| compound | symmetry | case | theory | remark | result |
|---|---|---|---|---|---|
| Ba4Ru3O10 | Cmce, no. 64 | Fe-on-Ru substitution (site 1 of 2), on 1 of 6 sublattice sites | DFT-r2SCAN | - | substitution energy -1.0 eV |
| Sc5Rh6Ga | Immm, no. 71 | neutral missing Sc atom (site 2 of 3), 24-atom simulation cell, with respect to the elemental phases | DFT-r2SCAN | - | formation energy 3.5 eV |
| Nb3W4Mo4 | - | (100) surface slab, ~14 Å thick, indexed on the ordered crystal's axes, outermost W replaced by Al | PBEsol+DMFT | - | calculated band gap 0.0 eV |
| Si2CGe | Cm, no. 8 | neutral Ge-on-Si antisite defect (site 8 of 8), 48-atom simulation cell, with respect to the elemental phases | DFT (LDA) | doubtful: it includes the strain energy of another functional's geometry | formation energy 0.3 eV |
| InAsS | P21/m | Te substituting for As, 1 in 8 | DFT-HSE06 | - | calculated gap between filled and empty levels 0.000 eV |
| LaSeCl(100) surface | Pnma, no. 62 | thickness t = 15.0 Å | TASK | - | electron affinity 3.7 eV |
| CaTi2O4-type magnesium aluminum oxide | - | vanadium-on-Mg substitution, on 1 of 10 sublattice sites | r²SCAN+D3(BJ)-ATM | - | calculated gap between filled and empty levels 2.372 eV |
| Mo4BSi | P4/mcc | (101) surface, 7.4 Å film | DFT (LDA) | - | work function 4.7 eV |
| LaNi3Si2 | P63/mmc | (10-10) surface, 10.2 Å film | DFT-PBEsol | - | surface energy 2.1 J/m2 |
| Zr6In2N | Fm-3m, no. 225 | O-on-N substitution, on 1 of 4 sublattice sites | DFT (LDA) | - | substitution energy -2.0 eV |
| Ir3Co | - | (100) surface slab, approx. thickness 8 Å, Fe instead of the outermost Co | DFT-r2SCAN | doubtful | work function 5.2 eV |
| Na3LuCl6 | R-3, no. 148 | - | DFT-PBEsol | - | elastic Debye temperature 206.9 K |
| Ta3Mo3CN5 | P2, no. 3 | - | DFT-PBEsol | - | density of states within about 0.4 eV of the Fermi level 0.316 states/eV per atom; shear modulus (Hill average) 233.4 GPa; Young's modulus (Hill average) 577.6 GPa; highest zone-centre vibration of the computed cell 684.9 cm⁻¹; energy of mixing from TaMoN2 and TaMoC2 in the Pmm2 structure -59.43 meV/atom; Poisson's ratio (Hill average) 0.237 |
| LaPt4Pd | P-6m2, no. 187 | In-on-Pd substitution, on 1 of 6 sublattice sites | DFT-r2SCAN | - | density of states within about 0.4 eV of the Fermi level 0.625 states/eV per atom |
| Cs2CeI5Br | Cm, no. 8 | - | DFT-r2SCAN | - | density 4.430 g/cm³; mean distance to the nearest neighbour 3.182 Å; lattice constant a 14.40 Å; lattice constant b 8.433 Å; lattice constant c 6.923 Å; β of the conventional cell 92.34 ° |
| BaCo2F6 | P-31m | - | DFT-PBEsol | - | elastic constant C44 29.74 GPa; largest spin moment on one atom 2.627 μB; Poisson's ratio (Hill average) 0.381; longitudinal speed of sound in a polycrystal 4.508 km/s; transverse speed of sound in a polycrystal 1.977 km/s; elastic Debye temperature 267.9 K |
| TaWSSe3 | P-3m1, no. 164 | neutral Cu in an interstitial position, 36-atom simulation cell, with respect to the elemental phases | optB88-vdW | - | formation energy 0.9 eV |
| Ga3NAsSb(010) surface | Imm2, no. 44 | thickness t = 9.8 Å | DFT-r2SCAN | - | density of states within about 0.2 eV of the Fermi level 0.172 states/eV per atom |
| GaAlAs2 | P3m1, no. 156 | Sn-on-Al substitution (site 3 of 3), on 1 of 9 sublattice sites | DFT-HSE06 | doubtful | calculated widest gap near the Fermi level 1.113 eV; net spin moment of the cell 0.994 μB |
| YZrBi(100) surface | I4/mmm, no. 139 | thickness t = 4.3 Å | HSE03+SOC | - | calculated band gap 0.0 eV |
| WPt4(110) surface | I4/m, no. 87 | thickness t = 4.4 Å | DFT-HSE06 | - | density of states within about 0.2 eV of the Fermi level 0.639 states/eV per atom |
| ScZr4N5 | I4/m, no. 87 | - | DFT-r2SCAN | - | volume 12 Å³/atom |
| AcLaTl2Te2Se2 | P2/m, no. 10 | - | DFT-PBEsol | - | formation energy -1.2 eV/atom |
| WNiAl2 | Fm-3m, no. 225 | Mn-on-Ni substitution, 12.5% Mn-doped | DFT-PBEsol | doubtful | net spin moment of the cell 4.008 μB |
| AuSn4Sb2(100) surface | C2/m, no. 12 | thickness t = 11.9 Å | DFT-r2SCAN | - | surface energy 0.4 J/m2 |
| SrInAlGe2(11-20) surface | P3m1, no. 156 | thickness t = 6.5 Å | HSE12s | doubtful: it includes the strain energy of another functional's geometry | surface energy 0.7 J/m2 |
| RbTl2NbSe4 | I-42m, no. 121 | - | DFT-PBEsol | - | median energy of the optical transitions 3.960 eV |
| Na2CN2 | C2/m | (100) surface, 11.8 Å film | DFT-PBEsol | - | surface energy 0.6 J/m2 |
| Ca3MgIn12 | P4/mmm | neutral He interstitial, 32-atom cell | optPBE-vdW | - | density of states within about 0.4 eV of the Fermi level 0.461 states/eV per atom |
| Ca2CoCuO4 | Cmmm, no. 65 | - | SCAN+rVV10 | doubtful: it includes the strain energy of another functional's geometry | energy of mixing from CaCuO2 and CaCoO2 in the Cmmm structure 12.35 meV/atom |
| CdAl4As4S | Cm, no. 8 | - | DFT-HSE06 | - | median energy of the optical transitions 5.372 eV |
| Sc3Cu4Ge4 | Immm, no. 71 | - | HISS | - | density of states within about 0.4 eV of the Fermi level 0.171 states/eV per atom |